hydrogenated amorphous silicon carbonitride (SiCN:H) with 39% H (modelled as Si36N22C28H54), reaction Si-CH3 + H2O → Si-OH + CH4 of one molecule with one Si-CH3 bond, at one 1.85 Å bond picked for a low product, with the attacked Si bonded to 2 N and 2 C, and the leaving C to 3 H and 1 Si at angles of 108°, 110° and 114° to the bond | PBE0-D3(BJ) on r2SCAN+rVV10 geometries (remark: the glass is a bond-switching model) | calculated supercell bandgap at the Γ point prior to insertion of the molecule: 5.67 eV | calculated band gap Eg of the simulation cell (Γ point, pre-reactive complex): 5.70 eV | calculated Eg (Γ point, TS): 5.56 eV | calculated Eg (supercell, Γ, product state): 5.67 eV
Al₂O₃ with an amorphous structure, reaction Al-O + HF → Al-F + H-O of one molecule with one Al-O bond, single 1.88 Å bond picked for low TS energy, attacked Al 5-fold coordinated by O, leaving O 3-fold coordinated by Al with its other bonds at 94° and 131° to this one | r2SCAN+rVV10 (remark: a learned potential made the glass) | calculated supercell bandgap at the Γ point prior to insertion of the molecule: 4.31 eV | calculated band gap Eg of the simulation cell (Γ point, pre-reactive complex): 4.29 eV | calculated Eg (Γ point, TS): 4.34 eV | calculated Eg (supercell, Γ, product state): 4.33 eV
Si₃N₄ with an amorphous structure, reaction Si-N + HCl → Si-Cl + H-N of one molecule with one Si-N bond, single 1.77 Å bond picked for low TS energy, attacked Si 4-fold coordinated by N, leaving N 3-fold coordinated by Si with its other bonds at 108° and 123° to this one | PBE0-D3(BJ) on r2SCAN+rVV10 geometries (remark: a learned potential made the glass) | calculated supercell bandgap at the Γ point prior to insertion of the molecule: 4.89 eV
Zr₂Al₂O₇ with an amorphous structure, reaction Al-O + NH3 → Al-NH2 + H-O of one molecule with one Al-O bond, at one typical 1.78 Å bond of the attacked AlO5 unit, leaving O shared by 2 Al and 1 Zr, its other bonds at 95° and 136° to this one | PBE0-D3(BJ) on r2SCAN+rVV10 geometries (remark: a learned potential made the glass; the attacked bond doesn't fully break) | calculated Eg (Γ point, TS): 6.00 eV | calculated Eg (supercell, Γ, product state): 6.04 eV